Computed values

triclinic ordered CoSeBr<sub>0.75</sub>Cl<sub>0.25</sub> [P1, triclinic] was studied in HSE06 (remark: doubtful: it includes the strain energy of another functional's geometry), where its energy of mixing ΔE<sub>mix</sub> (reference states: CoSeBr and CoSeCl, both in space group C2/m) equals 1.137 meV per atom.